Computed values

Ag3Br4Cl (Cm) / GFN1-xTB (tight binding) (remark: doubtful: it relaxed to a cell whose proportions differ from the given one's by over 8%) / V/N 27.9 Å³/atom
CaPtAl, thin film exposing the (10-10) face, thickness: approx. 12 Å, indexing: ordered cell / DFT-LDA (remark: doubtful) / DOS near EF (about ±0.2 eV) 0.456 states/eV per atom
CaZnGe (P-6m2), (11-20) surface, 8.4 Å film / DFT (PBEsol) / nearest-neighbor distance averaged over all atoms 2.606 angstrom / film thickness (nucleus to nucleus) 6.633 angstrom / separation of the closest pair of atoms 2.354 angstrom
LaY3In2(110) surface (Pmc21, #26), 9.3 Å thick / BEEF-vdW / DOS near EF (about ±0.2 eV) 1.044 states/eV per atom